Computed values

Ga₆PAs₂Sb₃ [No. 8], neutral Sb on the As site (site 2 of 2), 36-atom cell, μi = μi(pure element) by r2SCAN+SOC (remark: doubtful: it includes the strain energy of another functional's geometry) → energy of formation 0.59 eV
Sc₃Zr₃MnSb₂ [No. 189], neutral Mn on the Zr site, 27-atom cell, μi = μi(pure element) by PBEsol (remark: doubtful: it relaxed to a cell whose proportions differ from the given one's by over 8%) → energy of formation 1.11 eV
Mo2STe3 [P-6m2], neutral Mo-on-Te antisite (site 1 of 3), 48-atom cell, from the pure elements by GAM (remark: doubtful: it includes the strain energy of another functional's geometry) → energy of formation 3.99 eV
Sc2GaAl2N5 [Imm2], neutral Al vacancy (site 2 of 2), 50-atom cell, from the pure elements by PET-OMat-S (machine-learned potential) → energy of formation 8.42 eV
GeSi₅ [No. 146], neutral Ge vacancy (site 1 of 2), 48-atom simulation cell, Si-rich chemical potentials by MACE-MPA-0 (machine-learned potential) → energy of formation 2.72 eV
W₂TiMoTe₈ [No. 187], neutral Te self-interstitial, 36-atom cell, μi = μi(pure element) by r2SCAN-L (remark: doubtful: it includes the strain energy of another functional's geometry) → energy of formation 2.09 eV
Sc2Zr2BiAs [I4mm], neutral Zr-on-Sc antisite (9-fold site), 30-atom cell, from the pure elements by mBEEF (remark: doubtful: it includes the strain energy of another functional's geometry) → energy of formation 0.18 eV
Li₃SrNb₄O₁₂ [No. 204], neutral Sr on the Li site, 40-atom cell, μi = μi(pure element) by r2SCAN → energy of formation -0.60 eV
BaPt₄Pd₈ [No. 12], neutral Pd vacancy (10-fold site), 26-atom cell, μi = μi(pure element) by r2SCAN → energy of formation 1.02 eV
La₂Ta₂O₅Se₂ [No. 139], neutral Se vacancy, 33-atom cell, μi = μi(pure element) by PBEsol → energy of formation 3.60 eV
CaPd₄Al₆ [No. 187], neutral Al vacancy (11-fold site), 33-atom cell, μi = μi(pure element) by PET-OMAD-S (machine-learned potential) → energy of formation 2.15 eV
Cs3CdCl5 [I4/mcm], neutral Cs vacancy (10-fold site), 36-atom cell, from the pure elements by r2SCAN → energy of formation 5.70 eV